Computed values

hybrid DFT (HSE06) predicts that RbVBr3 in P63/mmc has a maximum local spin moment of 2.673 Bohr magnetons. Experiment gives RbVBr3 (P63/mmc) an ordered moment of 1.5 μB (hexagonal, for V, extrapolated to 0 K).
WC predicts that a (11-20)-oriented surface of hexagonal V4AuAsN2 in #187 (film thickness 4.5 Å) (remark: doubtful: it includes the strain energy of another functional's geometry) has a surface energy of 2.14 J m-2.
hybrid DFT (HSE06) predicts that a P-on-B substitution in tetragonal ditungsten boride in #140 (on 1 of 8 sublattice sites) has a substitution energy of 0.87 eV.
hybrid DFT (HSE06) gives tetragonal Ca2CoNiN2 in #136 (remark: doubtful) a maximum local spin moment of 1.722 Bohr magnetons.
hybrid DFT (HSE06) predicts that a (11-20)-oriented surface of rhombohedral Ba2AuP in #166 (film thickness 18.5 Å) has an ionisation energy of 3.47 eV.
vdW-DF3-opt1 gives monoclinic ordered Mg0.5Hg0.5SnTe2 in #10 a density of electronic states g(E) within roughly 0.4 eV on either side of the Fermi level of 0.316 states/eV per atom.
DFT-PBEsol gives a neutral vacancy on the Ir sublattice (next to 10 Ir and 2 W) in cubic WIr7 in #225 (supercell of 32 atoms, under iridium-rich conditions) (remark: doubtful) an E_f of 2.67 eV.
HSEsol predicts that a (110) slab of Cs2NaScH6 (with a thickness of about 9 Å) has an ionisation energy of 5.67 eV.